Simulation summary

formula, symmetry, system, method, remark, result
cubic cobalt disilicide, Fm-3m, "fluorite-type structure, in shear on (111) along [-1-12], other stresses relaxed", r2SCAN, "past the peak, where the crystal may have given way; past the first instability in r2SCAN", bond length d of the most stretched Si–Si pair at a shear strain of 42.9% 3.771 Å
cubic silicon, Fd-3m, "in tension along [221], other stresses relaxed", r2SCAN, -, spacing of the Si-Si neighbours stretched most by the load at 12.5% strain in tension 2.554 Å; spacing of the Si-Si neighbours stretched most by the load at 15% strain in tension 2.599 Å; spacing of the Si-Si neighbours stretched most by the load at 17.5% strain in tension 2.645 Å; spacing of the Si-Si neighbours stretched most by the load at 20% strain in tension 2.696 Å; spacing of the Si-Si neighbours stretched most by the load at 22.5% strain in tension 2.740 Å; spacing of the Si-Si neighbours stretched most by the load at 25% strain in tension 2.802 Å